{"compound": "rhombohedral Sc4Ir3Ag (11-20)", "space_group": "R-3m", "system": "9.1 Å thin film", "method": "PBEsol", "mean density of states in a window of roughly ±0.2 eV centred on EF [states/eV per atom]": 0.610}
{"compound": "Ba2MgAu", "space_group": "P4/mmm", "system": "(110) surface, 8.5 Å film", "method": "rev-vdW-DF2", "mean density of states in a window of roughly ±0.2 eV centred on EF [states/eV per atom]": 1.172}
{"compound": "Ca3Ga4Al2", "space_group": "C2/m", "system": "(010) surface, 4.4 Å film", "method": "r2SCAN", "mean density of states in a window of roughly ±0.2 eV centred on EF [states/eV per atom]": 0.619}
{"compound": "LaIrAl3", "system": "slab cut parallel to the (100) plane, ~9 Å thick, outermost Al replaced by In", "method": "HSE06", "remark": "doubtful", "mean density of states in a window of roughly ±0.2 eV centred on EF [states/eV per atom]": 0.530}
{"compound": "monoclinic MnFe3Co (010)", "space_group": "Cm", "system": "5.9 Å thin film", "method": "PBEsol", "mean density of states in a window of roughly ±0.2 eV centred on EF [states/eV per atom]": 1.324, "spin polarization around the Fermi energy [%]": 10.02, "maximum spin magnetic moment on a single atom [μB]": 2.499}
{"compound": "trigonal InAuCuBi (11-20)", "space_group": "P3m1", "system": "8.7 Å thin film", "method": "r²SCAN+SOC", "mean density of states in a window of roughly ±0.2 eV centred on EF [states/eV per atom]": 0.449}
{"compound": "Ta2AuAl", "system": "slab cut parallel to the (110) plane, ~8 Å thick, outermost Al replaced by Ga", "method": "r2SCAN", "mean density of states in a window of roughly ±0.2 eV centred on EF [states/eV per atom]": 0.715}
{"compound": "tetragonal CaPdAuAg (100)", "space_group": "I-4m2", "system": "8.3 Å thin film", "method": "HSE06", "mean density of states in a window of roughly ±0.2 eV centred on EF [states/eV per atom]": 0.356}